{"compound": "Sr-doped polar orthorhombic Hf0.25Zr0.75O2 (Pca2₁) with Sr on 6.25% of cation sites and charge-compensating vacancies on 3.12% of O sites", "system": "stress-free, Zr23Hf7Sr2O62 SQS supercell, one configuration", "method": "r2SCAN", "remark": "not checked against measurements", "mean optical permittivity": 4.83}
{"compound": "HfO2:(Mg,Nb) in the polar Pca2₁ phase, on 3.12% and 6.25% of cation sites respectively", "system": "stress-free, Hf29Nb2MgO64 SQS supercell, one configuration", "method": "PBEsol", "remark": "not checked against measurements", "mean optical permittivity": 5.24}
{"compound": "charge-compensated K-doped tetragonal HfO2 (P42/nmc) with K on 6.25% of cation sites and vacancies on 4.69% of O sites", "system": "stress-free, Hf30K2O61 SQS supercell, one configuration", "method": "r2SCAN+rVV10", "remark": "not checked against measurements; the tetragonal cell is distorted, and is tetragonal only on average; the cell is held, and may deform if free", "mean optical permittivity": 4.57}
{"compound": "tetragonal (P42/nmc) Hf0.75Zr0.25O2 with Si on 3.12% of the cation sites", "system": "stress-free, one quasi-random Hf23Zr8SiO64 cell", "method": "r2SCAN+rVV10", "remark": "not checked against measurements; the tetragonal cell is distorted, and is tetragonal only on average; the atoms moved further after the cell was relaxed, which leaves some stress", "mean optical permittivity": 4.77}
{"compound": "polar Pca2₁ ZrO2 with cation-site Y and anion-site H fractions of 3.12% and 1.56% respectively", "system": "stress-free, Zr31YO63H SQS supercell, one configuration", "method": "r2SCAN", "remark": "not checked against measurements", "mean optical permittivity": 5.01}